DFT results

monoclinic Ag4GeCS6 (Cm) was studied in PBE+D3 (remark: doubtful: it includes the strain energy of another functional's geometry), where its energy of mixing ΔE_mix (reference states: Ag2GeS3 and Ag2CS3, both in space group Cmc21) equals 68.72 meV atom⁻¹.